| formula | space group | method | calculated electronic band gap [eV] |
|---|---|---|---|
| In7Ge2P7 | R3m | HSE | 0.2 |